Computed values

Task: estimate the DFT-r2SCAN result for a neutral titanium monovacancy in intermetallic Ti2TaMo6 (space group C2/m, No. 12) (27-atom supercell).
Answer: electronic DOS in a window of about ±0.4 eV centered on the Fermi energy 0.793 states/eV per atom

Q: What does DFT-PBEsol give for a neutral Hf-on-Zn antisite (site 3 of 4) in HfZr2NbZn8 (space group Cm) (36-atom cell)?
A: The electronic DOS in a window of about ±0.4 eV centered on the Fermi energy is 0.847 states/eV per atom.

Q: What does DFT-HSE06 give for a neutral platinum monovacancy in intermetallic Mn2FePt2Ni7 (space group Cmmm, No. 65) (24-atom supercell) (remark: doubtful: the cells may be in different spin or electronic states, so their differences needn't come from the stated change)?
A: The electronic DOS in a window of about ±0.4 eV centered on the Fermi energy is 0.282 states/eV per atom, the spin polarization ratio near the Fermi energy is -21.58 % and the total magnetic moment per cell is 35.28 Bohr magnetons.

Task: estimate the vdW-DF-C09 result for Zn substituting for Al in Mg4AlSn (space group P4/mmm) (1 in 4).
Answer: electronic DOS in a window of about ±0.4 eV centered on the Fermi energy 0.340 states/eV per atom